{"formula": "La2NiPt3Zn4", "sg": "P-4m2", "xc": "r2SCAN", "abs(C_Q) for Ni [MHz]": 3.81, "maximum nickel nuclear quadrupole resonance (NQR) frequency [MHz]": 1.90}
{"formula": "cubic S₈SbV₄", "sg": "F4̄3m", "xc": "r2SCAN + spin-orbit coupling", "spin-only magnetisation [T]": 0.34}
{"formula": "orthorhombic CdHgTe₂", "sg": "Pmn2₁", "xc": "r2SCAN+rVV10", "energy spacing of the two uppermost valence bands [eV]": 0.00}
{"formula": "tetragonal Ga₂Po₄Ra", "sg": "I422", "xc": "r2SCAN+rVV10", "energy spacing of the two uppermost valence bands [eV]": 0.16}
{"formula": "SrBi2S4", "sg": "Cmcm", "xc": "r2SCAN+rVV10", "abs(C_Q) for Bi [MHz]": 124, "maximum bismuth nuclear quadrupole resonance (NQR) frequency [MHz]": 20.7}
{"formula": "Sc4Cu3Ga16", "sg": "P4/mmm", "xc": "r2SCAN", "scandium 3d occupation number per atom": 2.0, "occupied Sc 3d band center relative to the Fermi level [eV]": -2.45, "copper 3d occupation number per atom": 9.6, "occupied Cu 3d band center relative to the Fermi level [eV]": -4.34, "gallium 4s occupation number per atom": 1.1, "occupied Ga 4s band center relative to the Fermi level [eV]": -6.85}
{"formula": "Sc6Ge2PSe3", "sg": "C2/m", "xc": "r2SCAN", "bulk elastic modulus [GPa]": 85}
{"formula": "cubic CuFe₂Se₄", "sg": "Fd3̄m", "xc": "r2SCAN", "λ at the reflectance dip [nm]": 670, "minimum reflectance of the dip [%]": 37}
{"formula": "Ta6C5", "sg": "P3112", "xc": "r2SCAN", "orbital-resolved DOS at E_F for Ta 5d (eV⁻¹ per Ta atom)": 0.36, "orbital-resolved DOS at E_F for C 2p (eV⁻¹ per C atom)": 0.094}
{"formula": "tetragonal CaNi₂Sc₂", "sg": "P4/mbm", "xc": "r2SCAN", "interband imaginary permittivity ε″ at 0.5 eV": 96, "interband imaginary permittivity ε″ at 0.75 eV": 34, "interband imaginary permittivity ε″ at 1 eV": 25, "interband imaginary permittivity ε″ at 1.25 eV": 17, "interband imaginary permittivity ε″ at 1.5 eV": 17, "interband imaginary permittivity ε″ at 2 eV": 17}
{"formula": "ZrNi9In2", "sg": "R-3m", "xc": "r2SCAN", "magnetic polarization J [T]": 0.19, "electron spin polarisation at ε_F [%]": -46}
{"formula": "tetragonal B₂MgRu₅Zr₂", "sg": "P4/mbm", "xc": "r2SCAN", "spectral reflectance R(λ) at 450 nm [%]": 49, "spectral reflectance R(λ) at 550 nm [%]": 46, "spectral reflectance R(λ) at 633 nm [%]": 48, "spectral reflectance R(λ) at 650 nm [%]": 48}
{"formula": "orthorhombic In₄MgRh", "sg": "Pmma", "xc": "r2SCAN", "formation energy from the elements [eV/atom]": -0.29}
{"formula": "orthorhombic Ir₃Si₄Y₂", "sg": "Cmce", "xc": "r2SCAN", "interband imaginary permittivity ε″ at 3 eV": 12, "interband imaginary permittivity ε″ at 5 eV": 11}
{"formula": "rhombohedral Ba₂CaO₆Si₂", "sg": "R3̄m", "xc": "HSE06", "calculated smallest direct band-gap energy E_g,dir [eV]": 5.18, "calculated energy gap including spin-orbit interaction [eV]": 4.53}
{"formula": "orthorhombic Ga₃Na₂Sb₃", "sg": "Pnma", "xc": "r2SCAN+rVV10", "electron m* (∥ b) [mₑ]": 0.13, "electron mass parallel to the c-axis [mₑ]": 0.24, "electron effective mass m_e* along the a direction [mₑ]": 0.25}